When Fe$_\text{Mo}$ in Mo$_{2}$Ga$_{2}$C (P6$_{3}$/mmc) (1 out of 16) is calculated with r²SCAN, the ΔE$_{sub}$ is 0.69 eV.